| compound | symmetry | system | experiment | theory | result |
|---|---|---|---|---|---|
| Pt₃SnSeS₇ | Cm | Au_Pt center (site 3 of 3), 16.7% Au doping | - | r2SCAN+D3(BJ) | lattice constant a 22.51 Å; length of lattice vector b 3.616 Å; lattice parameter c 6.204 Å; average of the 6 shortest interatomic distances from the doping site 2.515 Å; per-atom volume change ΔV/V0 0.782 % |
| Pd8In2Bi | Cmmm | Zn substituting for In, 1 in 6 | - | DFT (r2SCAN) | lattice constant a 5.682 Å; length of lattice vector b 5.677 Å; lattice parameter c 11.62 Å; average of the 12 shortest interatomic distances from the doping site 2.784 Å; per-atom volume change ΔV/V0 -0.978 % |
| CaLa3Pt8 | Cm | K substituting for La (next to 1 Ca, 3 La and 12 Pt), 1 in 9 | - | DFT (r2SCAN) | lattice constant a 9.529 Å; length of lattice vector b 5.503 Å; lattice parameter c 9.524 Å; average of the 16 shortest interatomic distances from the doping site 3.267 Å; per-atom volume change ΔV/V0 -0.124 % |
| MnNi₃ | P6₃/mmc | Cd_Mn center, substitution level 1/6 | - | DFT (r2SCAN) | lattice constant a 5.074 Å; lattice parameter c 4.118 Å; average of the 12 shortest interatomic distances from the doping site 2.586 Å; per-atom volume change ΔV/V0 1.993 % |
| stannite CZGeS | I-42m | Ag_Cu center, substitution level 1/8 | - | DFT (r2SCAN) | lattice constant a 5.301 Å; lattice parameter c 10.74 Å; average of the 4 shortest interatomic distances from the doping site 2.471 Å; per-atom volume change ΔV/V0 1.914 % |
| ZrSi₂ (zirconium disilicide) | C2/c | - | - | DFT (r2SCAN) | lattice constant a 3.688 Å; length of lattice vector b 14.87 Å; lattice parameter c 3.666 Å |
| Ti₂Sn | P6₃/mmc | - | a = 4.653, c = 5.7 Å (Ni2In type) | DFT (r2SCAN) | lattice constant a 4.735 Å; lattice parameter c 5.620 Å |
| Ba₂LaRh | P4/nmm | Y_Ba center (13-fold site), substitution level 1/16 | - | DFT (r2SCAN) | lattice constant a 4.150 Å; avg. dopant–NN distance 2.577 Å |